Computed values

Calculations on a neutral Al-site vacancy (next to 4 Sb) in monoclinic ordered Ga<sub>0.2</sub>Al<sub>0.8</sub>P<sub>0.2</sub>Sb<sub>0.8</sub> (Cm) (30-atom cell) with DFT (PBEsol) yield a mean outward NN displacement Δr around the defect of -0.384 Å and a greatest distance moved by any host atom of 0.434 Å.
Calculations on a neutral Al-site vacancy (14-fold site) in tetragonal ordered Hf<sub>0.5</sub>Ti<sub>0.5</sub>CoCuAl (P-4m2) (32-atom cell) with r2SCAN meta-GGA yield a mean outward NN displacement Δr around the defect of 0.009 Å and a greatest distance moved by any host atom of 0.171 Å.
With r2SCAN meta-GGA, we obtain for a neutral Zn-on-Pt antisite in RhPt2Zn (Cmmm) (32-atom cell) a mean outward NN displacement Δr around the defect of -0.015 Å and a greatest distance moved by any host atom of 0.111 Å.
With r2SCAN meta-GGA, we obtain for a neutral Ga-on-Sc antisite (17-fold site) in monoclinic Sc<sub>3</sub>Cu<sub>6</sub>Ga<sub>5</sub> (C2/m) (28-atom cell) a mean outward NN displacement Δr around the defect of 0.000 Å and a greatest distance moved by any host atom of 0.149 Å.
With r2SCAN meta-GGA, we obtain for a neutral B vacancy in In3BN4 (P-43m) (64-atom cell) a mean outward NN displacement Δr around the defect of 0.977 Å and a greatest distance moved by any host atom of 1.783 Å.
With r2SCAN meta-GGA, we obtain for a neutral Mg vacancy (7-fold site) in CaMg2AsSb (P3m1) (45-atom cell) a mean outward NN displacement Δr around the defect of -0.030 Å and a greatest distance moved by any host atom of 0.269 Å.
With r2SCAN meta-GGA, we obtain for a neutral P-site vacancy (4-fold site) in tetragonal Ca<sub>2</sub>ScPt<sub>7</sub>P<sub>3</sub> (I-4m2) (26-atom cell) a mean outward NN displacement Δr around the defect of -0.125 Å and a greatest distance moved by any host atom of 0.139 Å.
Calculations on a neutral Zn vacancy (site 1 of 4) in CdZn4SeTe4 (Cm) (30-atom cell) with DFT (PBEsol) yield a mean outward NN displacement Δr around the defect of -0.175 Å and a greatest distance moved by any host atom of 0.196 Å.
Calculations on a neutral Sb-site vacancy (site 3 of 3) in trigonal ordered Ga<sub>0.25</sub>Al<sub>0.75</sub>As<sub>0.25</sub>Sb<sub>0.75</sub> (P3m1) (32-atom cell) with r2SCAN meta-GGA yield a mean outward NN displacement Δr around the defect of -0.088 Å and a greatest distance moved by any host atom of 0.460 Å.
With r2SCAN meta-GGA, we obtain for a neutral Ta-site vacancy (next to 7 Al, 5 Cu and 4 Ta) in monoclinic Ta<sub>3</sub>WCu<sub>4</sub>Al<sub>4</sub> (Cm) (36-atom cell) a mean outward NN displacement Δr around the defect of 0.007 Å and a greatest distance moved by any host atom of 0.078 Å.
With DFT (PBEsol), we obtain for a neutral Co-site vacancy (next to 4 Co and 8 Mn) in orthorhombic Mn<sub>5</sub>Co<sub>3</sub> (Cmmm) (32-atom cell) (remark: doubtful) a mean outward NN displacement Δr around the defect of -0.016 Å and a greatest distance moved by any host atom of 0.044 Å.
With r2SCAN meta-GGA, we obtain for a neutral Pd vacancy (site 1 of 2) in Pd3NiS4 (P42/m) (32-atom cell) a mean outward NN displacement Δr around the defect of 0.022 Å and a greatest distance moved by any host atom of 0.036 Å.
Calculations on a neutral Cu-site vacancy in orthorhombic W<sub>2</sub>RuCuAl<sub>4</sub> (Pmm2) (32-atom cell) with r2SCAN meta-GGA yield a mean outward NN displacement Δr around the defect of -0.028 Å and a greatest distance moved by any host atom of 0.154 Å.
Calculations on a neutral Hf-on-Pt antisite in HfPtNiZn (I-4m2) (32-atom cell) with r2SCAN meta-GGA yield a mean outward NN displacement Δr around the defect of 0.031 Å and a greatest distance moved by any host atom of 0.125 Å.
With r2SCAN meta-GGA, we obtain for a neutral Ga-on-As antisite (site 2 of 3) in monoclinic Ga<sub>4</sub>Al<sub>2</sub>P<sub>3</sub>As<sub>3</sub> (Pm) (24-atom cell) a mean outward NN displacement Δr around the defect of 0.017 Å and a greatest distance moved by any host atom of 0.053 Å.
With r2SCAN meta-GGA, we obtain for a neutral Pt-site vacancy (site 1 of 5) in tetragonal Pt<sub>12</sub>AuSb<sub>3</sub> (P4/mmm) (32-atom cell) a mean outward NN displacement Δr around the defect of -0.026 Å and a greatest distance moved by any host atom of 0.077 Å.
With r2SCAN meta-GGA, we obtain for a neutral N-site vacancy (next to 1 In and 5 Sc) in monoclinic YSc<sub>4</sub>InN<sub>6</sub> (Pm) (24-atom cell) a mean outward NN displacement Δr around the defect of 0.051 Å and a greatest distance moved by any host atom of 0.250 Å.
Calculations on a neutral Ba-site vacancy in cubic BaPdP (P2<sub>1</sub>3) (24-atom cell) with r2SCAN meta-GGA yield a mean outward NN displacement Δr around the defect of -0.024 Å and a greatest distance moved by any host atom of 0.221 Å.
With r2SCAN meta-GGA, we obtain for a neutral Pt-on-Cu antisite in tetragonal PtAgCuAl<sub>9</sub> (P4mm) (48-atom cell) a mean outward NN displacement Δr around the defect of 0.021 Å and a greatest distance moved by any host atom of 0.047 Å.
With r2SCAN meta-GGA, we obtain for a neutral Al-on-Ti antisite (site 1 of 2) in Ti4AlAsN2 (P-6m2) (32-atom cell) a mean outward NN displacement Δr around the defect of -0.084 Å and a greatest distance moved by any host atom of 0.084 Å.
With r2SCAN meta-GGA, we obtain for a neutral Ti-site vacancy in triclinic ordered TiMo<sub>4</sub>Ge<sub>1.5</sub>Si<sub>1.5</sub> (P1) (32-atom cell) a mean outward NN displacement Δr around the defect of -0.056 Å and a greatest distance moved by any host atom of 0.222 Å.
Calculations on a neutral Nb-on-Mo antisite in orthorhombic NbMo<sub>2</sub>Si<sub>6</sub> (C222) (36-atom cell) with r2SCAN meta-GGA yield a mean outward NN displacement Δr around the defect of 0.020 Å and a greatest distance moved by any host atom of 0.030 Å.
Calculations on a neutral Sr-site vacancy in tetragonal Sr<sub>2</sub>Rh<sub>4</sub>NiSb<sub>3</sub> (P-4m2) (30-atom cell) with r2SCAN meta-GGA yield a mean outward NN displacement Δr around the defect of -0.021 Å and a greatest distance moved by any host atom of 0.114 Å.
Calculations on a neutral O-site vacancy in tetragonal bismuth orthoniobate (BiNbO<sub>4</sub>) (I4<sub>1</sub>/a) (24-atom cell) with r2SCAN meta-GGA yield a mean outward NN displacement Δr around the defect of -0.090 Å and a greatest distance moved by any host atom of 0.449 Å.
With r2SCAN meta-GGA, we obtain for a neutral Sb-site vacancy (site 1 of 2) in orthorhombic Sn<sub>4</sub>Sb<sub>3</sub>Te (Cmmm) (32-atom cell) a mean outward NN displacement Δr around the defect of 0.024 Å and a greatest distance moved by any host atom of 0.213 Å.
Calculations on a neutral Ta vacancy in TaNbSi2P2 (P4mm) (24-atom cell) with r2SCAN meta-GGA yield a mean outward NN displacement Δr around the defect of -0.006 Å and a greatest distance moved by any host atom of 0.148 Å.
Calculations on a neutral Ga-site vacancy (14-fold site) in orthorhombic MnCo<sub>5</sub>Ga<sub>6</sub> (Immm) (24-atom cell) with DFT (PBEsol) yield a mean outward NN displacement Δr around the defect of -0.021 Å and a greatest distance moved by any host atom of 0.154 Å.
With r2SCAN meta-GGA, we obtain for a neutral P-on-Sb antisite (site 2 of 2) in In4P2AsSb (Cm) (32-atom cell) a mean outward NN displacement Δr around the defect of -0.172 Å and a greatest distance moved by any host atom of 0.237 Å.
Calculations on a neutral Cr-site vacancy in cubic InCr<sub>4</sub>NiSe<sub>8</sub> (F-43m) (28-atom cell) with DFT (PBEsol) (remark: doubtful) yield a mean outward NN displacement Δr around the defect of 0.016 Å and a greatest distance moved by any host atom of 0.258 Å.
Calculations on a neutral Ga vacancy (site 2 of 4) in AgIn2Ga9 (P4/mmm) (24-atom cell) with r2SCAN meta-GGA yield a mean outward NN displacement Δr around the defect of -0.074 Å and a greatest distance moved by any host atom of 0.519 Å.
Calculations on a neutral K-site vacancy in monoclinic K<sub>2</sub>TeBr<sub>4</sub>I<sub>2</sub> (C2/m) (36-atom cell) with r2SCAN meta-GGA yield a mean outward NN displacement Δr around the defect of 0.086 Å and a greatest distance moved by any host atom of 0.241 Å.
With r2SCAN meta-GGA, we obtain for a neutral Mo-on-Hg antisite in monoclinic mercuric molybdate (HgMoO<sub>4</sub>) (C2/c) (24-atom cell) a mean outward NN displacement Δr around the defect of -0.023 Å and a greatest distance moved by any host atom of 0.722 Å.